Simulation summary

1. tetragonal Ba3In2O6(001) surface [#139]: the study of adsorption in HSE06 (starting from r2SCAN+rVV10's structures) adsorption energy E_ads of CO calculated with the HSE06 hybrid functional -0.59 eV
2. chalcopyrite MgSnP2(110) surface: the study of adsorption in HSE06 (starting from r2SCAN+rVV10's structures) adsorption energy E_ads of CO calculated with the HSE06 hybrid functional -0.52 eV
3. δ-MoN [P63mc], (10-10) surface: the study of adsorption in HSE06 (starting from r2SCAN's structures) (remark: on one of two sides that nearly tie) adsorption energy E_ads of CO calculated with the HSE06 hybrid functional -1.336 eV
4. orthorhombic Y3Pt4Si4(121) surface [#71]: the study of adsorption in HSE06 (starting from r2SCAN's structures) adsorption energy E_ads of CO calculated with the HSE06 hybrid functional -1.098 eV
5. orthorhombic SrSn2O3(010) surface [#54]: the study of adsorption in HSE06 (starting from r2SCAN+rVV10's structures) adsorption energy E_ads of CO calculated with the HSE06 hybrid functional -0.03 eV
6. trigonal Cu2GaAlO4(10-10) surface [#164]: the study of adsorption in HSE06 (starting from r2SCAN's structures) adsorption energy E_ads of CO calculated with the HSE06 hybrid functional -0.25 eV
7. cubic Cs2MnCl6(111) surface [#225]: the study of adsorption in HSE06 (starting from r2SCAN's structures) adsorption energy E_ads of CO calculated with the HSE06 hybrid functional -0.07 eV
8. cubic NaPrTe2(100) surface [#227]: the study of adsorption in HSE06 (starting from r2SCAN+rVV10's structures) adsorption energy E_ads of CO calculated with the HSE06 hybrid functional -0.37 eV
9. rhombohedral Zr3N2(01-12) surface [#167]: the study of adsorption in HSE06 (starting from r2SCAN's structures) adsorption energy E_ads of CO calculated with the HSE06 hybrid functional -2.087 eV
10. orthorhombic WMo(010) surface [#65]: the study of adsorption in HSE06 (starting from r2SCAN's structures) adsorption energy E_ads of CO calculated with the HSE06 hybrid functional -2.094 eV
11. tetragonal YCuAsO(102) surface [#129]: the study of adsorption in HSE06 (starting from r2SCAN's structures) adsorption energy E_ads of CO calculated with the HSE06 hybrid functional -0.49 eV
12. cubic Mg3ZnSe4(210) surface [#215]: the study of adsorption in HSE06 (starting from r2SCAN's structures) adsorption energy E_ads of CO calculated with the HSE06 hybrid functional -0.44 eV
13. RbTaI6 [R-3], (11-20) surface: the study of adsorption in HSE06 (starting from r2SCAN+rVV10's structures) adsorption energy E_ads of CO calculated with the HSE06 hybrid functional -0.06 eV
14. tetragonal Zr2N(110) surface [#136]: the study of adsorption in HSE06 (starting from r2SCAN's structures) adsorption energy E_ads of CO calculated with the HSE06 hybrid functional -2.355 eV
15. K3Cu3As2 [R-3m], (0001) surface: the study of adsorption in HSE06 (starting from r2SCAN's structures) adsorption energy E_ads of CO calculated with the HSE06 hybrid functional -0.13 eV
16. La2Zn2O5 [Pnma], (100) surface: the study of adsorption in HSE06 (starting from r2SCAN's structures) adsorption energy E_ads of CO calculated with the HSE06 hybrid functional -0.97 eV